Simulation summary

| formula | symmetry | functional | formation energy [eV per atom] |
|---|---|---|---|
| Ca2PtO4 | No. 55 | PBEsol | -2.08 |
| K2SBr3Cl3 | No. 42 | PET-MAD-S 1.6+D3(BJ) (machine-learned potential) | -1.20 |